r2SCAN+U+rVV10 run on V8FeCu7O32 (Cm) finished: formation energy = -1.56 eV/atom
DFT-r2SCAN run on HfHgF6 (R-3) finished: bulk elastic modulus = 11 GPa
DFT-r2SCAN run on (321) Os3Ge7 surface (Im-3m) finished: E_surf = 1.33 J/m2
r2SCAN+rVV10 run on (001) SnScTe3 surface (P2_1/m) finished: work function Φ = 5.51 eV
DFT-HSE06 run on Cu2InAlS4 (I-4) finished: calculated minimum vertical gap between the valence and conduction bands = 2.08 eV, calculated band gap with SOC = 2.06 eV
DD-r2SCANH with spin-orbit coupling run on SrZrGeO5 (C2/c) finished: calculated E_gap = 6.91 eV
r2SCAN+rVV10 run on BiP5 (P-1) finished: formation energy = 0.04 eV/atom
DFT-r2SCAN run on orthorhombic LaInO3 (Pnma) finished: bulk elastic modulus = 159 GPa